Compound  System  Theory  Remark  Ea,rev (from the adsorbed products) [eV]  Overall barrier height with desorption, max(Ej − Ei) for state j after state i [eV]
Si(111), with one F on each top Si atom  etch step (*Si)SiF3 + Cl(g) → *Si• + SiClF3(g) (Cl• breaking the last Si-Si back bond; once the site has reacted with 2 F2), 1.15 nm² cell  r2SCAN+rVV10  this method missed its lab check on barriers; an adsorbed atom starts beneath the surface; its electronic state is in doubt; semilocal DFT tends to lower or remove radicals' barriers  3.18  0.40